## 2H-MoTe2 in P63/mmc, Rh on Mo's site
HSE06 hybrid DFT results
distance from the Rh atom to its nearest neighbour, Te (charge +1): 2.58 Å
displacement of the Rh atom from the lattice site (charge +1): 0.33 Å
distance from the Rh atom to its nearest neighbour, Te (charge 0): 2.59 Å
displacement of the Rh atom from the lattice site (charge 0): 0.33 Å
distance from the Rh atom to its nearest neighbour, Te (charge -1): 2.61 Å
displacement of the Rh atom from the lattice site (charge -1): 0.31 Å